Simulation summary

[DFT-r2SCAN] CV2 (space group P-3m1, no. 164), Ru substitutional on vanadium, 1 in 18: lattice constant a = 2.886 Å, lattice constant c = 4.483 Å, mean distance from the doped site to its 3 nearest neighbours = 2.070 Å, change in volume per atom = 0.207 %